Q: What does r²SCAN give for a Ga atom (bonded to 5 O; 2.92 Å from the defect) at interstitial H (charge -1; as a hydroxyl; nearest metals Ga at 2.3 Å, Ga at 2.5 Å, Ga at 2.6 Å, Zn at 2.7 Å and Ga at 2.9 Å) in Ga-Zn-O in the amorphous phase (Ga:Zn at. ratio 5:1) (remark: such values missed their lab check; a learned potential made the glass; metals trap two of the electrons)?
A: The quadrupole coupling C_Q of ⁷¹Ga is -13.3 MHz and the field-gradient asymmetry η is 0.81.